Computed values

Task: estimate the LAK result for K2ZrWO6 in Fm-3m (remark: doubtful).
Answer: mean electron mass 0.51 m_e

Q: What does r2SCAN+D3(BJ) give for CdGaSn2 in P4/mmm (remark: doubtful)?
A: The density of states within about 0.2 eV of the Fermi level is 0.437 states/eV per atom and the mean Fermi velocity is 11.36 10⁵ m/s.